When a neutral Bi vacancy (site 1 of 3) in Ba2YAg3Bi4 [P-4m2] (30-atom cell, from the pure elements) is calculated with TM (remark: doubtful: it includes the strain energy of another functional's geometry), the defect formation enthalpy ΔH$_f$ is 1.4 eV.
When Si substituting for Al (site 2 of 4) in Hf3NbAl8 [Cm] (1 in 24) is calculated with PET-MAD-S 1.6 (machine-learned potential), the substitution energy E$_{sub}$ is 0.2 eV.
When Co on the Ge site in MnGaGe [P4/nmm, no. 129] (substitution level 1/8) is calculated with DFT (PBEsol), the density of states N(E) averaged over approximately E$_F$ ± 0.4 eV is 0.494 states/eV per atom, the DOS spin polarization near E$_F$ is -15.27 %, the cell spin magnetic moment is 15.78 μ_B and the maximum atom-resolved spin moment is 2.033 μ_B.
When Al on the Ga site in SrIn$_6$Ga$_2$ [P4/mmm, no. 123] (substitution level 1/8) is calculated with DFT (r2SCAN), the substitution energy E$_{sub}$ is 0.3 eV.
When Ge$_{13}$Si [R3, no. 146] is calculated with PET-OMAD-S (machine-learned potential), the elastic stiffness coefficient c$_{44}$ is 36.50 GPa, the ν$_{VRH}$ is 0.245 and the empirical Vickers hardness estimate is 6.117 GPa.
We ran DFT (PBEsol) on the Ti$_3$MoRh$_2$ (10$\bar{1}$0) surface [P$\bar{3}$m1, no. 164] (11.3 Å thick) and found that its work function is 3.7 eV.
We ran HISS on the Ag$_4$TeO$_5$ (001) surface [I4/m, no. 87] (7.8 Å thick) (remark: doubtful: this k-mesh is coarse for a metal) and found that its E$_{vac}$ − E$_{VBM}$ is 6.9 eV.
When Hg on the Zn site in La$_4$Pt$_3$Zn [Pmm2, no. 25] (substitution level 1/4) is calculated with r²SCAN+SOC, the density of states N(E) averaged over approximately E$_F$ ± 0.4 eV is 0.745 states/eV per atom.
We ran DFT (PBEsol) on Ge substituting for Bi in NaMnBi [P4/nmm] (1 in 8) and found that its computed energy separation between the highest filled and lowest empty states is 0.000 eV.
We ran hybrid DFT (HSE06) on a nanosheet of Bi$_2$SbGaTe$_6$ and found that its computed energy separation between the highest filled and lowest empty states is 0.646 eV.
We ran DFT (r2SCAN) on Na on the Pb site (site 3 of 5) in Pb$_5$SnS$_2$Te$_4$ [Pm, no. 6] (substitution level 1/10) and found that its unit cell dimension a is 7.729 angstrom, its cell parameter along the b axis is 4.416 angstrom, its unit-cell edge length c is 11.05 angstrom, its average nearest-neighbor distance at the 6-coordinate dopant site is 3.147 angstrom and its change in cell volume per atom is -1.649 %.
We ran hybrid DFT (HSE06) on the La$_2$Rh$_2$Zn (001) surface [C2/c, no. 15] (7.7 Å thick) and found that its work function is 3.4 eV.
We ran SG4 on the K2NiF4-type Ca$_2$SiO$_4$ (100) surface (7.1 Å thick) and found that its EA is 1.3 eV.
When a sheet of YSI [Pmmn] (1 layer) is calculated with rVV10, the cleavage energy is 0.3 J/m^2.
We ran HSEsol on the (100) surface of Cs2TeCl4Br2 [I4/mmm] (7.5 Å film) and found that its computed energy band gap is 3.4 eV.
We ran r²SCAN+rVV10 on the NiWP$_2$ (10$\bar{1}$0) surface [P6$_3$/mmc, no. 194] (14.4 Å thick) and found that its density of states N(E) averaged over approximately E$_F$ ± 0.2 eV is 0.415 states/eV per atom.
When a neutral vacancy on the Zr sublattice (site 1 of 2) in Zr$_4$Ti$_3$N$_7$ [P$\bar{1}$, no. 2] (28-atom supercell, referenced to the pure elements) is calculated with PET-MAD-S 1.6 (machine-learned potential), the defect formation enthalpy ΔH$_f$ is 2.9 eV.
We ran rVV10 on Nb$_4$MoSSe$_9$ [R3m, no. 160] and found that its density of states N(E) averaged over approximately E$_F$ ± 0.4 eV is 0.585 states/eV per atom, its DOS spin polarization near E$_F$ is -3.98 % and its maximum atom-resolved spin moment is 0.333 μ_B.
When a neutral vacancy on the Sc sublattice in Sc$_2$IrInO$_8$ [Cmmm, no. 65] (cell size N$_{atoms}$ = 24) is calculated with MVS, the density of states N(E) averaged over approximately E$_F$ ± 0.4 eV is 0.470 states/eV per atom.
When Fe$_3$Ge$_2$ [R$\bar{3}$m, no. 166] is calculated with MACE-MPA-0 (machine-learned potential), the elastic stiffness coefficient c$_{44}$ is 50.43 GPa, the ν$_{VRH}$ is 0.265, the polycrystalline longitudinal sound velocity is 4.974 km/s, the transverse acoustic velocity v$_T$ in polycrystalline form is 2.812 km/s and the Debye temperature from elastic constants is 390.4 K.
When the (100) surface of GdCuO3 [Pnma] (12.5 Å film) is calculated with HISS, the EA is 5.3 eV.
When Ga$_3$AlBAs$_5$ [Imm2, no. 44] is calculated with DFT (PBEsol), the computed energy band gap is 0.5 eV.
We ran r²SCAN+SOC on La$_2$Zn$_6$SiGe [Amm2, no. 38] and found that its average volume per atom is 19 Å³ per atom.
We ran SevenNet-0 (machine-learned potential) on Y$_2$Sc$_4$Al$_3$InN$_{10}$ [C2/m, no. 12] and found that its ΔH$_f$ is -1.4 eV atom⁻¹.